Simulation summary

* CaCl₂, (101)-oriented slab, ~14 Å thick, outermost Cl replaced by I: TM valence band maximum below the vacuum level 6.50 eV